Computed values

| Crystal | Space group | Case | Functional | Remark | Result |
|---|---|---|---|---|---|
| Sr2Pt4AlSi3 | P-4m2, no. 115 | neutral missing Pt atom (v_Pt) (site 3 of 3), 30-atom supercell, elemental reference states | HSE | doubtful: it includes the strain energy of another functional's geometry | defect formation energy 2.73 eV |
| SrIrIn2 (001) | Cmcm, no. 63 | 16.1 Å thick | r2SCAN+SOC | doubtful: it includes the strain energy of another functional's geometry | surface energy 0.94 J/m² |
| LaAgAl4Ge2 | R-3m, no. 166 | - | mBEEF | doubtful: it includes the strain energy of another functional's geometry | energy of formation -0.36 eV per atom |
| Pt2Pd8Sn | C2/m, no. 12 | - | GGA-PBEsol | - | density of states within about 0.4 eV of the Fermi level 1.167 states/eV per atom; shear modulus (Hill average) 58.71 GPa; Young's modulus (Hill average) 161.2 GPa; Poisson's ratio (Hill average) 0.372; longitudinal speed of sound in a polycrystal 4.593 km/s; transverse speed of sound in a polycrystal 2.070 km/s |
| rhombohedral La2CoMnO6 | - | - | PBEsol+DMFT | - | largest lasting moment of a d shell in the paramagnet 2.971 μB; largest instantaneous moment of a d shell 3.158 μB |
| BaSr2CrF8 | P-1, no. 2 | - | HSE | - | calculated band gap 4.67 eV |
| YbCuAl2 | C2/m, no. 12 | Zr substituting for Yb (Zr_Yb) (20-fold site), on 1 of 9 sublattice sites | HSE | - | density of states within about 0.4 eV of the Fermi level 0.381 states/eV per atom |
| ZrV2Te6 | - | nanosheet | r²SCAN | - | lattice constant a 3.875 Å; lattice constant b 19.18 Å; height between the outermost atoms 3.586 Å |